DFT results

| Formula | Space group | System | Theory | Remark | Result |
|---|---|---|---|---|---|
| ordered ZrS0.25Se1.5Te0.25 | #156 | -0.5% biaxial strain in the (0001) plane | PBE+D3(BJ) | - | mean atomic volume 24.3 Å3/atom |
| Pb3SnTi2O9 | #65 | - | r²SCAN | doubtful | hole effective mass (harmonic mean over directions) 0.522 mₑ |
| GeSi2O6 | #21 | at 3 GPa | GGA-PBEsol | - | mean atomic volume 14.3 Å3/atom |
| Sn2GeSi | C2/m | - | GGA-PBE | - | E_form 0.11 eV/atom |